DFT results

Zn₂PtAg (space group P4/mmm) by r2SCAN meta-GGA → DOS within ~0.2 eV of E_F 0.269 states/eV per atom, Drude ħω_p (rms average over x, y and z) 8.052 eV, unscreened plasma energy in the basal plane 8.945 eV, c-axis Drude plasma frequency 5.870 eV, bulk resistivity × MFP, directional mean 9.140 10⁻¹⁶ Ω m², basal-plane resistivity scaling figure of merit (ρ_0λ) 7.410 10⁻¹⁶ Ω m²